Simulation summary

Calculations on a C atom (bonded to O and Co) of intact adsorbed CoCp(CO)2 on bare, unpassivated amorphous InGaZnO4 (0.86 nm⁻² coverage) with PBEsol ΔSCF on r²SCAN+rVV10 geometries (remark: its lab check passed, but had no case like this; one small patch, and a learned potential made the glass; a bond of the surface opens; less sure, as electrons probably drifted into a level that the hole pulls down) yield a C 1s core-electron binding energy (CEBE) from the adsorbate-free substrate's vacuum level on a scale anchored to one measured line of 292.81 eV.
With r²SCAN+rVV10, we obtain for an unsupported 5-cation-layer (111) slab cleaved from ferroelectric o-ZrO2 (Pca21) (polar c axis, 1 O replaced with F (2 F per O) on each face of a 46 Å² surface cell) (remark: not checked against measurements; it may have no barrier to the lower form; only metastable) a relative change in interlayer spacing from the bulk value for cation layers 1 and 2 (layer 1 at the positive face of the polarisation) of -1.1 %, a relative change in interlayer spacing from the bulk value for cation layers 2 and 3 (layer 1 at the positive face of the polarisation) of 1.0 %, a relative change in interlayer spacing from the bulk value for cation layers 3 and 4 (layer 1 at the positive face of the polarisation) of 1.1 % and a relative change in interlayer spacing from the bulk value for cation layers 4 and 5 (layer 1 at the positive face of the polarisation) of 1.4 %.
Calculations on iron in an interstitial position (Fe_i) in low quartz (silica) (charge +1, spin 3/2, about C2 symmetry, nucleus: Fe with 4 O at 2.11 Å, part of the defect and with the most spin) with DD-PBE0 on HSE06 geometries (remark: transition-metal guests' couplings missed their lab check; the orbital term is left out, and may be large) yield an A_iso(⁵⁷Fe) of -36.0 MHz and an axial component T of the ⁵⁷Fe hyperfine tensor (A∥ = a_iso + 2T) of -1.41 MHz.
Calculations on an O atom (bonded to 4 Al at 1.91 to 1.98 Å; 4.7 Å into the amorphous Al2O3 from the electrode's outer plane) in a stack of amorphous Al2O3 layer contacted on both sides by Ru(0001) with r2SCAN (remark: one small model of the interface; the stack has a lower, rebuilt form) yield an O Bader charge (ground state) of -1.73 e and a number of screening electrons drawn onto the core-hole atom in states within roughly 1 eV of the Fermi energy of 0.00.
With transition-state theory on HSE06-D3(BJ)//r²SCAN+rVV10 with a ωB97M-V cluster correction, we obtain for the reaction PH3(g) → PH2* + H* (dissociative adsorption) at the two atoms of one dimer (bare Si and bare Si) on Cl-terminated Si(001)-(2×1) except at the reaction site (2.36 nm² surface cell) (remark: r2SCAN+rVV10 missed its lab check on barriers) a log₁₀ of the first-order rate constant for reaction from the adsorbed state, in s⁻¹, at 1000 °C of 9.0.
With r2SCAN, we obtain for an O atom (bonded to 4 Zn; 2.89 Å from the defect) at an O vacancy holding one H (charge -1; as H on metal; the missing O was bonded to 4 Zn; nearest metals Zn at 1.7 Å, Zn at 2.1 Å, Zn at 2.2 Å, Zn at 2.7 Å and Ga at 3.1 Å) in a-GaZnO (Ga:Zn = 1:5) (remark: not checked against measurements; a learned potential made the glass; it may ionize in a larger cell; metals trap two of the electrons, and in HSE06 such forms are almost never as stable as charge +1; without the cell's charged background, about 0.2 eV higher per unit of positive charge; with the core hole its sign may differ) an initial-state ΔBE(O 1s) vs. the O mean in the defect-free film of 0.02 eV and a defect-induced initial-state shift in the O 1s binding energy of the same atom of -0.04 eV.
Calculations on oxygen in an interstitial position (O_i) in B3 aluminum arsenide (in the q = -2 charge state) with r2SCAN yield a separation between the oxygen atom and each of its 4 nearest aluminum atoms of 1.97 angstrom, an O–Al bond-stretching stiffness for each of the 4 Al atoms closest to O of 1.8 eV/Å², a separation between the oxygen atom and each of its 6 nearest arsenic atoms of 2.99 angstrom and an O–As bond-stretching stiffness for each of the 6 As atoms closest to O of 2.6 eV/Å².
Calculations on (3-aminopropyl)triethoxysilane adsorbed on a-HfO2 (6.7 OH/nm²) (1.19 nm² supercell) with ωB97M-V//r²SCAN+rVV10 (remark: not checked against measurements; one patch of a glass that a learned potential made) yield a molecular adsorption energy (negative if bound) of -2.19 eV.
Calculations on the surface reaction CF3C(O)O_ads → CF2C(O)O_ads + F_ads on single-crystal Cu(111) with RPBE//rev-vdW-DF2 yield a barrier height from the adsorbed reactant to the transition state of 1.67 eV.
Calculations on pseudomorphic nickel on platinum (110) (2 atomic layers thick) with r²SCAN+rVV10 (remark: the slab's magnetism may be an artefact) yield an E_vac − EF of 4.14 eV, a closest film–substrate contact to Pt, first film layer of 2.61 angstrom, a Bader charge q per atom, first atomic layer of 0.23 e, an absolute value of the Hirshfeld-projected spin moment per atom, top layer of 1.07 μ_B and a d-band center of the top layer relative to the Fermi level of -1.71 eV.
Calculations on an interstitial O2 molecule in amorphous In-Ga oxide (In:Ga = 1:1) (at a site beside a void where it rests at charge 0 as a triplet O2 molecule, with O bonded to no metal, and O bonded to no metal) with HSE06 (remark: a learned potential made the glass; not checked against measurements, and a related check on crystals missed; one site in one model) yield a (0/-) charge transition level below the CBM of 0.27 eV.
With PBEsol, we obtain for an isolated platinum atom adsorbed on the graphene basal plane (remark: the same calculation in r2SCAN+rVV10 missed its lab check on barriers) an adatom migration barrier for hopping in the most favourable direction of 0.159 eV.
Calculations on boron in an interstitial position (B_i) in 4H-silicon carbide [P63mc] (at the chemical-potential limit giving the lowest formation energy, Δμ(B) = -0.03 eV (elemental reference)) with r²SCAN with HSE06 band edges (remark: a lower state may be missing; an unsure finite-size correction; not checked against measurements) yield a formation energy (charge +3, Fermi level at VBM) of 1.29 eV.
With PBEsol, we obtain for Ca2HfO4 in the Ruddlesden-Popper structure ((001) film at 0% biaxial strain, space group Pbca, the ideal Ruddlesden-Popper cell's axes a ≤ b, single domain at 0 K and fixed strain) (remark: not checked against measurements) a lowest principal static dielectric constant of 14.4, a middle eigenvalue of ε_static of 20.9 and a largest principal static dielectric constant of 22.2.
Calculations on the separation of gas-phase P(CF3) into neutral P and CF3 fragments with CCSD(T)//ωB97X-D3(BJ) (remark: not checked against measurements) yield a bond dissociation energy D_0 of 2.54 eV.
With RPBE//rev-vdW-DF2, we obtain for the reaction 5 MoO2Br2(g) + 4 Si2Cl6(g) + 17 H2(g) → Mo5Si3(s) + 5 SiBr2Cl2(g) + 14 HCl(g) + 10 H2O(g) (remark: this method missed its lab check, putting depositions too far uphill) a reaction energy from total electronic energies of 3.94 eV, a Gibbs free energy of reaction at 200 °C and 1 bar partial pressure of each gas of 2.77 eV, a Gibbs free energy of reaction at 300 °C and 1 bar partial pressure of each gas of 2.17 eV and a Gibbs free energy of reaction at 400 °C and 1 bar partial pressure of each gas of 1.62 eV.
Calculations on the transition state of the gas-phase silylation Cu(hfac)(vtms) + SiH4 → Cu(SiH3)(vtms) + Hhfac (singlet path; Hhfac: hexafluoroacetylacetone (enol), hfac: hexafluoroacetylacetonate, vtms: vinyltrimethylsilane, SiC5H12) with ωB97X-D3(BJ) yield a breaking Cu–O bond length of 2.01 angstrom, a Cu-O Mayer bond order (breaking bond) of 0.38, a breaking H–Si bond length of 1.95 angstrom, a H-Si Mayer bond order (breaking bond) of 0.29, an incipient Cu–Si bond distance of 2.36 angstrom and a Mayer bond order of the incipient Cu···Si bond of 0.71.
Calculations on gaseous GaCl3(PMe3) (name: trichloro(trimethylphosphine)gallium) with ωB97X-D3(BJ) yield a zero-point vibrational energy (ZPVE) of 3.254 eV.
With harmonic transition-state theory on optB88-vdW//rev-vdW-DF2, we obtain for the reaction TiCl* → Ti* + Cl* on Si-terminated C54-TiSi2(111) (remark: the same calculation in rev-vdW-DF2 missed its lab check on barriers) a log10 kf(200 °C) in s⁻¹ of -1.4, a log10 kf(300 °C) in s⁻¹ of 1.0, a log10 kf(400 °C) in s⁻¹ of 2.6 and a log10 kb (s⁻¹ per site, unit coverages) at 300 °C of 11.7.
With ωB97M-V//ωB97X-D3(BJ), we obtain for the gas-phase dissociative ionization e⁻ + Ru(allyl)2(CO) → Ru(allyl)2⁺ + CO + 2 e⁻ (remark: not checked against measurements; far from the other functionals) a thermochemical onset at 0 K of 8.17 eV.
Calculations on the gas-phase reaction B(vinyl)3 → BH(vinyl)2 + C2H2 with CCSD(T)//PBE0-D3(BJ) (remark: not checked against measurements) yield a reaction enthalpy ΔHr at T = 298 K of 183.7 kJ/mol.
Calculations on the reaction GaCl3(g) → GaCl2* + Cl* (dissociative adsorption; GaCl2 goes to the Ga adatom and Cl to the Ga rest atom) at an adatom and the nearest rest atom (bare Ga and bare Ga) on clean GaN(0001)-2×2 with Ga adatoms (1.05 nm² cell) with RPBE//r²SCAN+rVV10 (remark: r2SCAN+rVV10 missed its lab check on barriers; the saddle may be that of another motion) yield an activation barrier from the adsorbed state of 0.41 eV, an ETS relative to separated reactants of -1.46 eV and a reverse activation barrier Ea(rev) of 0.61 eV.
Calculations on the intermediate in the aqueous cleavage of the Ga-P bond of GaCl2(H2O)-PH2 (a cluster model of GaP) by water (3 further explicit waters, in pure water, hydrolysis; at this point: with the bond whole and no new group other than water on the metal) with ωB97M-V/SMD//B3LYP-D4 yield a WBI of the Ga–P bond to the leaving group of 0.49, a net atomic charge of the gallium centre from intrinsic atomic orbitals of 0.91 e and an intrinsic atomic orbital (IAO) charge of the departing phosphorus of 0.25 e.
With optB86b-vdW, we obtain for a parallel bilayer of Bi2Se3 on InSe in AbbA BcAbC stacking (stacking sequence read from the bottom up, capital letters denote anions, lattice-matched by strain) (remark: not checked against measurements; sensitive to the choice of valence shells) a perpendicular distance between facing atomic planes of neighbouring layers of 2.900 angstrom.